Formula	Space group	System	Functional	Remark	Result
Mo4AuGeC2	P-6m2	-2.4% uniaxial strain along [11-20]	HISS	-	D(E) averaged from about 0.2 eV below to about 0.2 eV above E$_F$ 0.373 states/eV per atom; strain energy per atom 6.752 meV/atom; uniaxial normal stress (compression negative) -7.003 GPa
MnCu$_5$P	No. 123	-	WC	doubtful: it includes the strain energy of another functional's geometry	formation energy per atom 0.11 eV/atom